Calculated properties

| Formula | Space group | Theory | Mixing enthalpy with respect to Cmmm Fr$_3$KBr$_4$ and Cmmm Fr$_3$KCl$_4$ [meV per atom] |
|---|---|---|---|
| orthorhombic Fr$_3$KBr$_2$Cl$_2$ | Cmmm, No. 65 | LAK | 1.195 |